| Crystal | System | Method | Remark | Result |
|---|---|---|---|---|
| freestanding ZrO2 membrane with (100) faces and 6 cation layers, derived from the polar oIII polymorph (Pca2_1) | c as the polar axis, uptake of 2 HCl per surface in a 26 Å² cell | HSE06 on r²SCAN+rVV10 geometries | not checked against measurements; sensitive to the arrangement of H; the k-mesh can miss a band edge | bulk-referenced electron affinity (average of the two surfaces) 4.10 eV |
| a free-standing (111) film of 5 cation layers cut from monoclinic (P21/c) Hf0.5Zr0.5O2 | Hf and Zr in alternate planes, at -3% biaxial strain, bare | one-shot HSE06 on r²SCAN+rVV10 orbitals and geometries | not checked against measurements; the k-mesh can miss a band edge | bulk-based electron affinity of the surface with the higher vacuum level 2.47 eV; electron affinity from the bulk CBM at the surface with the lower vacuum level 2.44 eV |
| freestanding HfO2 membrane with (010) faces and 12 cation layers, derived from the polar oIII polymorph (Pca2_1) | polar axis along c, clean surfaces | r²SCAN+rVV10 | not checked against measurements; the k-mesh can miss a band edge | bulk-referenced electron affinity (average of the two surfaces) 2.74 eV |
| a free-standing (0001) film of 4 cation layers cut from α (corundum, R-3c) Al2O3 | indexed on a 4.8 × 4.8 × 13.0 Å cell, bare | HSE06 on r²SCAN+rVV10 geometries | not checked against measurements; the k-mesh can miss a band edge | bulk-referenced electron affinity (average of the two surfaces) -0.83 eV |
| 8-cation-layer free-standing (100) slab of α-PbO2-structured SnO2 (Pbcn) | indices defined for lattice constants 4.7, 5.7, 5.2 Å, nothing adsorbed | r²SCAN+rVV10 | not checked against measurements; the k-mesh can miss a band edge | bulk-referenced electron affinity (average of the two surfaces) 6.80 eV |
| 10-cation-layer free-standing (100) slab of α-PbO2-structured TiO2 (Pbcn) | indices defined for lattice constants 4.5, 5.5, 4.9 Å, nothing adsorbed | one-shot HSE06 on r²SCAN+rVV10 orbitals and geometries | not checked against measurements; one-shot gaps come out too wide in this compound; the k-mesh can miss a band edge | χ (mean of both faces) 4.23 eV; computed energy gap (counting any surface states) 4.6 eV |
| unsupported w-ZnO(11-20) film (P6_3mc, 3 cation layers) | without adsorbed species | HSE06 on r²SCAN+rVV10 geometries | not checked against measurements; the k-mesh can miss a band edge | bulk-referenced electron affinity (average of the two surfaces) 4.14 eV |
| unsupported slab model of β-Ga2O3(-201) built from 6 cation layers of the C2/m crystal | indexed with a = 12.2 Å, b = 3.0 Å, c = 5.8 Å, (2×1) slab, each surface with 2 adsorbed NH3 per 45 Å² | one-shot HSE06 on r²SCAN+rVV10 orbitals and geometries | not checked against measurements; sensitive to the arrangement of H; the k-mesh can miss a band edge | bulk-referenced electron affinity (average of the two surfaces) 1.34 eV |